Computed values

Crystal	Symmetry	Case	Theory	Remark	Result
Ca₂Sn₃Al	Cm, no. 8	on the lattice of Ca2Ga3Al	HSE06	-	electronic density of states near the Fermi level (within about 0.2 eV) 0.368 states/eV per atom
Tl₃H₂F	Immm, no. 71	at 1.5 GPa	PBEsol	-	electronic density of states near the Fermi level (within about 0.2 eV) 0.301 states/eV per atom
Ta₃W₂V	P4/mmm, no. 123	-	r²SCAN	-	electronic density of states near the Fermi level (within about 0.2 eV) 1.002 states/eV per atom
TcNiPdSe₆	P312, no. 149	-	rev-vdW-DF2	doubtful: a missing or small moment may come from starting with too little spin, or none	electronic density of states near the Fermi level (within about 0.2 eV) 0.785 states/eV per atom; maximum spin magnetic moment on a single atom 0.000 μB
MoNi	Pmma, no. 51	on the lattice of MoIr	HSE06	-	electronic density of states near the Fermi level (within about 0.2 eV) 0.646 states/eV per atom; average electron speed at the Fermi level 4.013 10⁵ m/s
AuInGa₂	P4/mmm, no. 123	-	HSE06	-	electronic density of states near the Fermi level (within about 0.2 eV) 0.278 states/eV per atom; G_VRH 5.57 GPa; Young's modulus (Voigt–Reuss–Hill average) 16.15 GPa; elastic stiffness constant C11 66.59 GPa; elastic stiffness constant C12 53.06 GPa; elastic stiffness constant C13 40.82 GPa
ZrTiAg	I4mm, no. 107	+2% uniaxial strain along [100], other dimensions held	PBEsol	-	electronic density of states near the Fermi level (within about 0.2 eV) 0.704 states/eV per atom; average electron speed at the Fermi level 3.222 10⁵ m/s; strain energy 3.777 meV/atom; stress along the uniaxial loading direction (positive for tension) 3.314 GPa
La₄O	Pm-3m, no. 221	-	HSE06	doubtful	electronic density of states near the Fermi level (within about 0.2 eV) 0.822 states/eV per atom
CrB-type tantalum monoboride	-	-	WC	-	electronic density of states near the Fermi level (within about 0.2 eV) 0.214 states/eV per atom; average electron speed at the Fermi level 6.505 10⁵ m/s
MgNi	P4/mmm, no. 123	-	HISS	-	electronic density of states near the Fermi level (within about 0.2 eV) 0.229 states/eV per atom; average electron speed at the Fermi level 9.861 10⁵ m/s
In₂GaTe₂Se	P-3m1, no. 164	-1.5% biaxial strain in the (11-20) plane	HSEsol	doubtful	electronic density of states near the Fermi level (within about 0.2 eV) 0.396 states/eV per atom
Fe₂PtPd	P4/mmm, no. 123	-	TPSS	-	electronic density of states near the Fermi level (within about 0.2 eV) 0.686 states/eV per atom; average electron speed at the Fermi level 4.403 10⁵ m/s; spin polarisation of the electronic states near the Fermi level -49.79 %; maximum spin magnetic moment on a single atom 2.988 μB
VPd3Se4	P-43m	-	PBEsol	-	electronic density of states near the Fermi level (within about 0.2 eV) 1.079 states/eV per atom; elastic stiffness constant C11 52.23 GPa; elastic stiffness constant C12 26.13 GPa; elastic stiffness constant C44 -8.61 GPa
CdSc₂ZrO	P4/mmm, no. 123	on the lattice of MgSc2ZrO	PBEsol	-	electronic density of states near the Fermi level (within about 0.2 eV) 0.541 states/eV per atom; direction-averaged Drude plasma frequency 3.501 eV; in-plane Drude plasma frequency 3.240 eV; unscreened plasma frequency along c 3.970 eV; ρ × λ (directional average) 16.04 10⁻¹⁶ Ω m²; bulk resistivity × MFP, basal plane 17.95 10⁻¹⁶ Ω m²
Y2MoAl3	R-3m	on the lattice of Sc2MoAl3	PBEsol	-	electronic density of states near the Fermi level (within about 0.2 eV) 0.689 states/eV per atom; direction-averaged Drude plasma frequency 3.453 eV; in-plane Drude plasma frequency 3.419 eV; unscreened plasma frequency along c 3.519 eV; ρ × λ (directional average) 15.35 10⁻¹⁶ Ω m²; bulk resistivity × MFP, basal plane 15.72 10⁻¹⁶ Ω m²
HfTaCN	Pmma, no. 51	on the lattice of HfZrCN	HSE06	-	electronic density of states near the Fermi level (within about 0.2 eV) 0.177 states/eV per atom